First-principles data

According to r²SCAN, tetragonal NbPd5Zn [P4/mmm, No. 123] has an imaginary part of the interband dielectric function at 3 eV of 25 and an imaginary part of the interband dielectric function at 5 eV of 7.2.
According to r²SCAN, tetragonal Y2Ti2Ge2C [I4/mmm, No. 139] has an imaginary part of the interband dielectric function at 0.5 eV of 23, an imaginary part of the interband dielectric function at 0.75 eV of 19, an imaginary part of the interband dielectric function at 1 eV of 20, an imaginary part of the interband dielectric function at 1.25 eV of 23, an imaginary part of the interband dielectric function at 1.5 eV of 21 and an imaginary part of the interband dielectric function at 2 eV of 20.
According to r²SCAN, orthorhombic NiB [P212121, No. 19] has an imaginary part of the interband dielectric function at 0.5 eV of 99, an imaginary part of the interband dielectric function at 0.75 eV of 51, an imaginary part of the interband dielectric function at 1 eV of 35, an imaginary part of the interband dielectric function at 1.25 eV of 29, an imaginary part of the interband dielectric function at 1.5 eV of 23 and an imaginary part of the interband dielectric function at 2 eV of 18.
According to r²SCAN, hexagonal Y2TiIr3 [P63/mmc, No. 194] has an imaginary part of the interband dielectric function at 3 eV of 18 and an imaginary part of the interband dielectric function at 5 eV of 9.0.
At the r²SCAN level, CaCu4Ga [Cmmm] shows an imaginary part of the interband dielectric function at 3 eV of 6.1 and an imaginary part of the interband dielectric function at 5 eV of 5.4.
According to r2SCAN+rVV10, monoclinic La6Sb3AsP2 [C2/m, No. 12] has an imaginary part of the interband dielectric function at 0.5 eV of 8.5, an imaginary part of the interband dielectric function at 0.75 eV of 12, an imaginary part of the interband dielectric function at 1 eV of 11, an imaginary part of the interband dielectric function at 1.25 eV of 10, an imaginary part of the interband dielectric function at 1.5 eV of 10 and an imaginary part of the interband dielectric function at 2 eV of 7.9.
At the r²SCAN level, orthorhombic PdAg2Al6 [Immm, No. 71] shows an imaginary part of the interband dielectric function at 3 eV of 23 and an imaginary part of the interband dielectric function at 5 eV of 4.5.
According to r²SCAN, rhombohedral La2PdAl3 [R-3m, No. 166] has an imaginary part of the interband dielectric function at 0.5 eV of 43, an imaginary part of the interband dielectric function at 0.75 eV of 38, an imaginary part of the interband dielectric function at 1 eV of 47, an imaginary part of the interband dielectric function at 1.25 eV of 43, an imaginary part of the interband dielectric function at 1.5 eV of 33 and an imaginary part of the interband dielectric function at 2 eV of 23.
According to r²SCAN, tetragonal PdAu2Bi [P4/mmm, No. 123] has an imaginary part of the interband dielectric function at 3 eV of 16 and an imaginary part of the interband dielectric function at 5 eV of 6.1.
At the r²SCAN level, tetragonal LaIrGeSi2 [I4mm, No. 107] shows an imaginary part of the interband dielectric function at 3 eV of 17 and an imaginary part of the interband dielectric function at 5 eV of 9.5.
According to r2SCAN+rVV10, orthorhombic Na2PdBr5 [Cmcm, No. 63] has an imaginary part of the interband dielectric function at 3 eV of 1.6 and an imaginary part of the interband dielectric function at 5 eV of 0.29.
At the r²SCAN level, Sc3Ni8Sn [R3m] shows an imaginary part of the interband dielectric function at 0.5 eV of 77, an imaginary part of the interband dielectric function at 0.75 eV of 41, an imaginary part of the interband dielectric function at 1 eV of 46, an imaginary part of the interband dielectric function at 1.25 eV of 42, an imaginary part of the interband dielectric function at 1.5 eV of 34 and an imaginary part of the interband dielectric function at 2 eV of 20.
At the r²SCAN level, Nb4InC2As [P-6m2] shows an imaginary part of the interband dielectric function at 0.5 eV of 43, an imaginary part of the interband dielectric function at 0.75 eV of 38, an imaginary part of the interband dielectric function at 1 eV of 28, an imaginary part of the interband dielectric function at 1.25 eV of 23, an imaginary part of the interband dielectric function at 1.5 eV of 19 and an imaginary part of the interband dielectric function at 2 eV of 20.
At the r²SCAN level, hexagonal LaFe3Si2 [P63/mmc, No. 194] shows an imaginary part of the interband dielectric function at 0.5 eV of 57, an imaginary part of the interband dielectric function at 0.75 eV of 39, an imaginary part of the interband dielectric function at 1 eV of 31, an imaginary part of the interband dielectric function at 1.25 eV of 23, an imaginary part of the interband dielectric function at 1.5 eV of 21 and an imaginary part of the interband dielectric function at 2 eV of 17.
According to r²SCAN, monoclinic Nb2RuTe4 [C2/m, No. 12] has an imaginary part of the interband dielectric function at 0.5 eV of 37, an imaginary part of the interband dielectric function at 0.75 eV of 29, an imaginary part of the interband dielectric function at 1 eV of 20, an imaginary part of the interband dielectric function at 1.25 eV of 16, an imaginary part of the interband dielectric function at 1.5 eV of 15 and an imaginary part of the interband dielectric function at 2 eV of 14.
At the r2SCAN+rVV10 level, orthorhombic RbPbBi [Imm2, No. 44] shows an imaginary part of the interband dielectric function at 3 eV of 3.5 and an imaginary part of the interband dielectric function at 5 eV of 6.6.